With HSE, we obtain for half-Heusler TiPtSn in F-43m a calculated minimum direct band gap of 2.21 eV, a calculated E<sub>g</sub>^SOC of 1.27 eV, a D<sub>calc</sub> of 10.24 g/cm^3 and an energy relative to the most stable decomposition products of -257 meV/atom. Calculations on tetragonal BaLaCuO<sub>2</sub>(BO<sub>3</sub>) in P4bm, tetragonal with r²SCAN yield a D<sub>calc</sub> of 6.12 g/cm^3, an energy relative to the most stable decomposition products of -16 meV/atom and an E<sub>coh</sub> of 6.07 eV per atom. Calculations on rhombohedral Mo<sub>3</sub>Se<sub>3</sub>Br in R-3, rhombohedral with r2SCAN+rVV10 (remark: the magnetic order is undecided) yield a largest atomic magnetic moment of 0.16 μB, a saturation magnetic polarisation J<sub>s</sub> of 0.07 T, an absolute DOS spin polarization at E<sub>F</sub> of 8 % and a ferromagnetic stabilization energy relative to the lowest competing magnetic order of 0.0 meV per magnetic atom. With HSE06 with spin-orbit coupling where it matters, over all directions, we obtain for orthorhombic Cu<sub>3</sub>VSe<sub>2</sub>S<sub>2</sub> in Cmm2, orthorhombic a conduction-band effective mass of 2.20 m_e. With HSE06+D3, we obtain for trigonal MoTeSe in P-3m1, trigonal a calculated electronic band gap of 0.66 eV. With r²SCAN, we obtain for orthorhombic Lu-Mn compound LuMn<sub>2</sub> in Cmcm, orthorhombic a bulk modulus of 59 GPa. Calculations on wurtzite ZnS in P63mc with HSE yield a calculated electronic band gap of 3.35 eV. Experimentally, ZnS (P63mc) has a band gap of 3.91 eV (2H, 2 K, gap at Gamma). Calculations on monoclinic lithium praseodymium osmium oxide (LiPr<sub>2</sub>OsO<sub>6</sub>) in P2<sub>1</sub>/c, monoclinic with Boltzmann equation in r2SCAN (remark: without scattering by spins) yield a ratio of κ<sub>L</sub> in the most conductive direction to that in the least conductive at 300 K (Boltzmann transport, r²SCAN) of 1.62, a minimum principal component of κ<sub>ph</sub>(300 K) from the BTE at the r²SCAN level of 2.81 W/mK and a lattice thermal conductivity (κ<sub>xx</sub> + κ<sub>yy</sub> + κ<sub>zz</sub>)/3 at 300 K in r2SCAN of 3.69 W/mK. With r²SCAN, we obtain for orthorhombic barium yttrium nickel oxide (BaY<sub>2</sub>NiO<sub>5</sub>) in Immm, orthorhombic an energy separation from the first inflection point to the first maximum of 4.5 eV. With at 0 K, r2SCAN, we obtain for chalcopyrite ZnGeP2 in I-42d a largest clamped electro-optic coefficient of 3.02 pm/V, a n³r^S/ε in the optimum orientation (ε ∥ applied field) of 8.50 pm/V and a maximum n³r (clamped) of 103.7 pm/V. With strained cells' levels (r2SCAN, without spin-orbit coupling), we obtain for cristobalite-type boron arsenate a deformation potential constant E<sub>1</sub> for electrons of 1.5 eV. Calculations on tetragonal palladium platinum telluride (PdPtTe) in P4/nmm, tetragonal with r2SCAN+rVV10 yield a D<sub>calc</sub> of 12.68 g/cm^3, an energy relative to the most stable decomposition products of 205 meV/atom, an E<sub>coh</sub> of 4.41 eV per atom and a N(E<sub>F</sub>) of 0.67 per eV per atom. Calculations on cubic NaSr<sub>4</sub>B<sub>3</sub>N<sub>6</sub> in Im-3m, cubic with r²SCAN yield a calculated minimum direct band gap of 3.32 eV. With G0W0@r2SCAN, we obtain for tetragonal La-Th-Pb compound LaThPb<sub>6</sub> in P4/mmm, tetragonal a hot-electron lifetime at 2 eV (G0W0) of 7.5 fs, a λ<sub>IMFP</sub> of electrons at an energy of 2 eV (G0W0) of 0.8 nm, a λ<sub>IMFP</sub> of electrons at an energy of 5 eV (G0W0) of 0.7 nm, an inelastic lifetime τ of 2 eV holes in the G0W0 approximation of 6.8 fs and a hole IMFP at 2 eV (G0W0) of 4.4 nm. With r²SCAN, we obtain for rhombohedral lithium magnesium hydride (LiMgH<sub>3</sub>) in R3c, rhombohedral a calculated electronic band gap of 4.69 eV. With r2SCANh, we obtain for NaTaS5 in P21/c a calculated electronic band gap of 2.24 eV.